{"formula": "bare rutile TiO2(110)", "case": "ordered monolayer of the sulfonic acid C8H18O3S (R-SO3H → RSO3* + H*, R = octyl, H* on a surface anion), 3.49 molecules per nm², 2 per cell", "xc": "optB88-vdW on rev-vdW-DF2 geometries", "remark": "not checked against measurements; sensitive to the slab's thickness", "average reaction energy per adsorbate (uncoated surface and gas as reference, negative = favourable) [eV]": -2.91}
{"formula": "splitting of chemisorbed MoOBr3 into adsorbed MoBr3 and an oxygen adatom on Si-terminated Mo5Si3(110)", "xc": "rev-vdW-DF2", "Mo-O bond length in the transition state (breaking bond) [Å]": 2.30, "magnitude of the imaginary vibrational wavenumber at the saddle point, slab kept rigid [1/cm]": 156, "q_ads(TS), net Bader charge [e]": -1.86, "ΔZPE‡ (forward) [eV]": -0.03}
{"formula": "α-cristobalite SiO2(101) with 4.9 single silanols per nm²", "case": "surface O atom (bonded to Si, and to Si of the adsorbate; 0.1 Å below the adsorbate-free surface's top heavy atom; one of 2 alike) beside the adsorbed product of the step O-H* + O-SiCl3* → (O)2SiCl2* + HCl (earlier: SiCl4 binds at O-H and loses Cl as HCl), coverage 0.61 per nm²", "xc": "PBEsol ΔSCF on r²SCAN+rVV10 geometries", "remark": "its lab check passed, but had no case like this; the product may have lower forms", "O 1s binding energy (referenced to the vacuum level of the adsorbate-free surface, calibrated to one measured line) [eV]": 538.54, "O 1s core-level shift with respect to the substrate line [eV]": 0.60}
{"formula": "4H-silicon carbide", "case": "B_Si-Cl_C complex, 4H polytype, charge 0, on the C site with 4 Si at 1.88 to 1.90 Å and the Si site with 4 C at 1.88 to 1.89 Å, atom: Cl with 3 Si at 2.19 to 2.62 Å and 1 B at 2.37 Å, part of the defect", "xc": "PBEsol ΔSCF on r²SCAN geometries", "remark": "such values missed their lab check, which had only other elements", "Cl 2p core-level binding energy shift relative to substitutional Cl on the C site in charge state +3 [eV]": -2.00}
{"formula": "hexagonal La2O3", "sg": "P-3m1", "case": "Si on La's site next to interstitial O, charge -1, on the O site with 4 La at 2.37 to 2.45 Å, atom: O with 1 Si at 1.63 Å and 3 La at 2.49 to 2.62 Å, part of the defect", "xc": "r²SCAN ΔSCF", "remark": "such values missed their lab check", "O 1s core-level shift with respect to the site-averaged pristine bulk value [eV]": 0.35, "O 1s BE shift due to initial-state effects, relative to the pristine bulk value averaged over O sites [eV]": -0.43, "ΔEB(O 1s) due to final-state effects (vs. site-averaged O in the pristine host) [eV]": 0.78}
{"formula": "binding of C2H3O2⁻ to [Fe(C2H3O2)2(H2O)4]⁺ in water to form [Fe(C2H3O2)3(H2O)3] and H2O", "case": "ligand, in any protonation state: acetate", "xc": "r²SCAN-D4/SMD//B3LYP-D4 with no outer waters", "remark": "the same calculation in ωB97M-V/SMD missed its lab check; the method's mean absolute error on like measurements is 10.1 log units", "log10 of the complex formation constant at 25 °C": 11.0}
{"formula": "beta-gallium oxide", "sg": "C2/m, monoclinic", "case": "Mg_Ga-Mg_Ga complex, charge +1, spin 3/2, on the Ga site with 6 O at a mean 2.00 Å and the Ga site with 6 O at a mean 2.00 Å, about C1 symmetry, nucleus: Mg with 6 O at 2.01 to 2.15 Å, part of the defect, 3.58 Å from the atom with the most spin", "xc": "HSE06", "remark": "the isotropic part lacks core polarization", "principal value of A(²⁵Mg) with the lowest magnitude [MHz]": 0.46, "intermediate-magnitude principal value of the ²⁵Mg hyperfine tensor [MHz]": 0.61, "²⁵Mg principal hyperfine coupling constant of largest magnitude [MHz]": 0.70}
{"formula": "trinickel aluminide (Ni3Al)", "sg": "Pm-3m, cubic", "case": "diffusion of interstitial sulfur", "xc": "PBEsol + harmonic transition-state theory on rescaled r²SCAN geometries and vibrations", "remark": "not checked against measurements; run without spin, though r2SCAN would give the crystal moments; most of the impurity would be trapped at vacancies, so a measured diffusivity would be lower", "log10 of the diffusion coefficient in m²/s at 100 °C": -30.5, "log10 of the diffusion coefficient in m²/s at 400 °C": -19.2, "log10 of the diffusion coefficient in m²/s at 800 °C": -13.9, "effective activation energy of diffusivity, −kB d(ln D)/d(1/T), at 400 °C [eV]": 1.88, "log10 D0 (D0 in m²/s, T = 400 °C)": -5.1}
{"formula": "gallium nitride (GaN)", "sg": "P63mc, hexagonal", "case": "ordered alloy formed by replacing 1 out of every 4 Ga atoms with Sc, wurtzite phase, neutral P3m1 Ga3ScN4 cell with complete (0001) layers of Sc, sheared on the (10-10) plane in the [-12-10] direction, remaining stresses relaxed to zero", "xc": "r2SCAN", "remark": "a metastable form, as the cell has a lower one with no load", "ε⊥ (normal to the slip plane) at shear strain γ = 21% [%]": 3.0, "ε⊥ (normal to the slip plane) at shear strain γ = 23.1% [%]": 3.5, "ε⊥ (normal to the slip plane) at shear strain γ = 24.5% [%]": 3.7, "ε⊥ (normal to the slip plane) at shear strain γ = 26.2% [%]": 4.0, "ε⊥ (normal to the slip plane) at shear strain γ = 28% [%]": 4.3}
{"formula": "reaction Al(CH3CH(CH2)CH3)3* + CuCl* → Al(CH3CH(CH2)CH3)3Cl* + Cu* on Al/Cu-terminated η2-CuAl(001) (axes b < c < a)", "xc": "harmonic transition-state theory on optB88-vdW//rev-vdW-DF2", "remark": "the same calculation in rev-vdW-DF2 missed its lab check on barriers; a pose with a barely broken bond is lower; only an estimate, as no saddle converged", "log10 of the forward reaction rate per site in s⁻¹ at unit coverages and 200 °C": -5.1, "log10 of the forward reaction rate per site in s⁻¹ at unit coverages and 300 °C": -2.1, "log10 of the forward reaction rate per site in s⁻¹ at unit coverages and 400 °C": 0.0}
{"formula": "a-InGaO (In:Ga = 1:1)", "case": "Ga atom (bonded to 4 O; 3.43 Å from the defect) at an O vacancy holding two H (charge +2; as one H on metal and a hydroxyl; the missing O was bonded to 3 Ga; nearest metals Ga at 1.9 Å, Ga at 2.0 Å, Ga at 2.4 Å, In at 3.3 Å and Ga at 3.3 Å)", "xc": "HSE06 on r²SCAN geometries", "remark": "such values missed their lab check; a learned potential made the glass; the sign means little, as η is near 1", "⁷¹Ga NMR quadrupolar coupling parameter C_Q [MHz]": -22.3}
{"formula": "the reaction Nb(CH3)3Cl2* → Nb(CH2)(CH3)2Cl2* + H* on Si-terminated NbSi2(10-12) precovered with 9.8 H per nm²", "case": "1.53 nm² cell", "xc": "harmonic transition-state theory on optB88-vdW//rev-vdW-DF2", "remark": "the same calculation in rev-vdW-DF2 missed its lab check on clean surfaces' barriers; the surface itself rearranges; the layer rearranges into a higher form than its reference, and a lower one may exist; may be too fast, as any rise to the separated fragments isn't counted", "log10 of the reactive sticking coefficient at 300 °C, neglecting site blocking by the layer": -5.0}
{"formula": "SiCl4 adsorbed on Si-terminated PtSi(011) (axes b < a < c) precovered with 3.8 CH2CHCH2 per nm²", "case": "surface cell area 1.58 nm²", "xc": "r²SCAN+rVV10//rev-vdW-DF2", "remark": "the same calculation in rev-vdW-DF2 missed its lab check on clean surfaces", "adsorption energy (negative values indicate binding) [eV]": -0.53, "adsorption energy difference from the bare surface (positive if weaker) [eV]": -0.09}
{"formula": "a-InGaO (In:Ga = 1:2)", "case": "Ga atom (bonded to 5 O at 1.86 to 2.06 Å) (the lower in coupling of 2 such), no defects, quench #8", "xc": "r2SCAN", "remark": "such values missed their lab check; a learned potential made the glass", "⁷¹Ga NMR quadrupolar coupling parameter C_Q [MHz]": -14.6, "asymmetry ηQ of the quadrupole coupling tensor": 0.40}
{"formula": "θ-TaN(0001), with a full layer of NH in the places of the next N", "case": "reaction N-Ta(NtBu)(NEt2)2* + H → N-Ta(NtBu)(NEt2)(NEtCHMe)* + H2 (hydrogen abstraction by a radical; following N-H* + Ta(NtBu)(NEt2)3 → N-Ta(NtBu)(NEt2)2* + HNEt2; the grafted Ta is bonded to one N of the surface), 0.89 nm² cell", "xc": "rev-vdW-DF2//r²SCAN+rVV10", "remark": "not checked against measurements; a structure isn't fully relaxed; its electronic state is in doubt", "reaction energy after desorption of the gaseous product, relative to the separated reactants [eV]": -1.05, "reaction energy at the most stable site found, from separated reactants to separated products [eV]": -2.22, "energy of reaction from isolated reactants to adsorbed products, before any product desorbs [eV]": -1.08}
{"formula": "a-InGaO (In:Ga = 2:1)", "case": "O atom (bonded to 2 In and 1 Ga at 1.87 to 2.10 Å) (the higher in coupling of 2 such), no defects, quench #6", "xc": "HSE06 on r²SCAN geometries", "remark": "such values missed their lab check; a learned potential made the glass", "¹⁷O QCC (C_Q) [MHz]": 4.92}
{"formula": "zinc-blende GaP", "sg": "F-43m", "case": "Sb on Ga's site, in its lowest form at each charge", "xc": "HSE06", "remark": "not checked against measurements", "change in defect formation energy at -1.5% volumetric strain under hydrostatic deformation, charge state +2, Fermi level at the VBM [meV]": 111, "change in defect formation energy at +1.5% volumetric strain under hydrostatic deformation, charge state +2, Fermi level at the VBM [meV]": -107, "E_form(ε_biax = -2%) − E_form(ε_biax = 0), (001) plane, q = +2, EF = EV [meV]": 328, "E_form(ε_biax = +2%) − E_form(ε_biax = 0), (001) plane, q = +2, EF = EV [meV]": 108, "ΔE^f (q = +2, EF = Ev, σ ∥ [110], ε = -1%) [meV]": 161, "ΔE^f (q = +2, EF = Ev, σ ∥ [110], ε = +1%) [meV]": 27}
{"formula": "S diffusion along the coincidence interface of Cu(111) with N-terminated wurtzite AlN(000-1)", "case": "periodic interface cell with 13:9 surface cells, 13.9° between the lattices, AlN strain -2.2% × -2.2%", "xc": "PBEsol", "remark": "the same calculation in r2SCAN missed its lab check; an idealized interface; the cell's two interfaces act on each other across the thin layer", "segregation energy relative to the most stable site in bulk Cu (negative = favourable) [eV]": -0.68}
{"formula": "amorphous 10:1:1 indium-gallium-zinc oxide", "case": "O atom (neighbours Ga at 1.84 Å (which has 4 O), Zn at 1.91 Å (4 O), In at 2.13 Å (5 O), In at 2.51 Å (6 O); 2.54 Å from the defect) at an O vacancy with one H 2.5 Å away (charge -1; as H on metal; the missing O was bonded to 2 In and 1 Ga; the metals nearest to the vacant site are In at 1.4 Å, Ga at 1.6 Å, In at 2.2 Å, In at 3.2 Å and In at 3.5 Å)", "xc": "r2SCAN", "remark": "not checked against measurements; a learned potential made the glass; metals trap two of the electrons, and in HSE06 such forms are almost never as stable as charge +1; without the cell's charged background, about 0.2 eV higher per unit of positive charge; with the core hole its sign may differ", "O 1s binding energy shift in the initial-state approximation, relative to the O mean in the pristine film [eV]": -0.04, "defect-induced initial-state shift in the O 1s binding energy of the same atom [eV]": -0.59}
{"formula": "SiHCl3 adsorbed on the Si-terminated Mo3Si(110) surface pre-covered by 8.9 Cl nm⁻²", "case": "surface cell area 1.35 nm²", "xc": "rev-vdW-DF2", "remark": "this method missed its lab check on clean surfaces; it binds differently on the clean surface", "adsorption energy difference from the bare surface (positive if weaker) [eV]": 0.19}
{"formula": "InMe3 adsorbed on bare InAs(110)", "case": "coverage 0.64 per nm², reacted: split into InC2H6 (on As) and CH3 (on In), 1 In-C bond opened", "xc": "r²SCAN+rVV10", "remark": "this method missed its lab check; other products may be lower", "reactive adsorption energy relative to the gas-phase molecule (negative = exothermic) [eV]": -1.51}
{"formula": "amorphous 2:3:1 indium-gallium-zinc oxide", "case": "O atom (bonded to 1 In and 2 Ga; 3.55 Å from the defect) at interstitial H (charge +1; as a hydroxyl; nearest metals Ga at 2.4 Å, Ga at 2.5 Å, Ga at 3.2 Å, Ga at 3.2 Å and In at 3.5 Å)", "xc": "HSE06 on r²SCAN geometries", "remark": "such values missed their lab check; a learned potential made the glass; includes a lasting rearrangement of the glass", "¹⁷O QCC (C_Q) [MHz]": 5.55}
{"formula": "tungsten mononitride (WN)", "sg": "Pm-3m, cubic", "case": "sulfur trapped by the tungsten vacancy, S in V_W (3 W, 3 N nearby), displaced host N, solution energy with vacancy formation, S from H2S, H2 released, μ_W = elemental W", "xc": "RPBE on rescaled r²SCAN geometries", "remark": "not checked against measurements", "heat of solution without zero-point correction [eV]": 3.71, "zero-point-corrected dissolution energy (zero-point term from r²SCAN) [eV]": 3.65}
{"formula": "amorphous 4:1:1 indium-gallium-zinc oxide", "case": "O atom (neighbours In at 2.07 Å (which has 6 O), In at 2.16 Å (6 O), In at 2.23 Å (6 O), In at 2.41 Å (6 O)), no defects, quench #7", "xc": "r2SCAN", "remark": "not checked against measurements; a learned potential made the glass", "O 1s binding energy shift in the initial-state approximation, relative to the O mean in the pristine film [eV]": -0.79}